crystal; system; functional; remark; standard deviation of the whole ESR pattern from In, Ga and H hyperfine splittings [mT]; standard deviation of the whole ESR pattern from In, Ga and H hyperfine splittings (without the nucleus that adds most) [mT]; participation ratio of the spin (as a share of a cell of about 160 atoms)
non-crystalline In–Ga–Zn oxide with [In]:[Ga]:[Zn] = 1:1:4; "O vacancy holding one H (charge 0; as H on metal; the missing O was bonded to 1 In and 2 Zn; nearest metals Zn at 1.8 Å, Zn at 1.9 Å, In at 2.5 Å, Zn at 2.8 Å and In at 3.0 Å)"; HSE06 on r2SCAN geometries; "not checked against measurements; a learned potential made the glass; this form is never the stable one in HSE06"; 645.7; 2.5; 0.025